atomic H adsorbed on Si(100)-(2×1), with one H on each dimer atom, coverage 0.85 per nm² by rev-vdW-DF2//r²SCAN+rVV10 (remark: not checked against measurements; a bond of the surface opens) → adsorption energy (negative if bound) -1.36 eV, adsorption energy (against half a free H2 molecule) 1.07 eV
electron-impact ion-pair formation from gas-phase GeF4(PH3) giving GeF3(PH3)⁺ and F⁻ by PBE0-D3(BJ)//ωB97X-D3(BJ) (remark: not checked against measurements) → thermochemical threshold energy at 0 K 8.82 eV
bare monoclinic-phase HfO2 (-111) substrate, surface Hf atom (bonded to 6 O, and to O of the adsorbate; 1.3 Å below the adsorbate-free surface's top heavy atom; one of 2 alike) beside intact adsorbed hexafluoroacetylacetone (enol), coverage 0.76 per nm² by PBEsol ΔSCF on r²SCAN+rVV10 geometries (remark: its lab check passed, but had no case like this; its calibration, in a metal, may not carry over; at best metastable, as a reacted form is lower; less sure for a transition metal in a compound) → core-level Hf 4f7/2 binding energy (from the vacuum level of the adsorbate-free surface, calibrated to one measured line) 21.17 eV
the reaction Co(iPr-dad)* → Co(CH3CH(CH3)NCHCNCH(CH3)CH3)* + H* on Si-terminated CoSi2(111), iPr-dad: 1,4-diisopropyl-1,4-diazabutadiene by rev-vdW-DF2 (remark: the barrier may be too low, as DFT didn't follow the whole path) → C-H distance in the transition state (breaking bond) 1.52 Å, magnitude of the transition state's imaginary frequency (rigid slab) 625 cm-1, net Bader charge on the adsorbate in the transition state -1.54 e, zero-point correction to the forward barrier -0.18 eV
wurtzite Al0.67Sc0.33N(0001) thin-film capacitor with its top and bottom Ta(111) electrodes shorted together, 8 cation planes thick, ordered alloy with zigzag chains of the rarer cation, bcc Ta strained to fit the film, single domain by TASK on r²SCAN+rVV10 geometries (remark: the same calculation in r2SCAN+rVV10 missed its lab check; the electrode is strained by up to 5.3%; an electrode reconstructed; an interface reacted; includes any change in the interface's bonding) → change in the electron barrier on polarization switching (pointing away from the electrode minus toward it) 0.50 eV
reaction Al(N(CH3)2)* + H* → Al* + HN(CH3)2* on Al-terminated Al3Ta(110) by harmonic transition-state theory on optB88-vdW//rev-vdW-DF2 (remark: the same calculation in rev-vdW-DF2 missed its lab check on barriers) → log10 of the backward rate constant in s⁻¹ (300 °C, per site at unit coverages) 3.5
pair of neutral Mo and W atoms in vacuum, lowest electronic state found by scalar-relativistic r²SCAN → energy of the next electron configuration found above the lowest (1.5 Å apart) 0.81 eV
ZrO2 in non-crystalline form, one Kr atom by rev-vdW-DF2 on r²SCAN+rVV10 geometries (remark: not checked against measurements; a learned potential made the glass; may be too low, as a cell with no path isn't counted; in some cells a lower path may be missing, or one of the path's saddles is unconfirmed, so the barrier may be too low) → barrier to permeation (highest point of the easiest path through the glass, relative to the free gas, median over 4 cells) 6.18 eV, barrier to diffusion (highest point of the easiest path through the glass, relative to the lowest site, median over 4 cells) 4.09 eV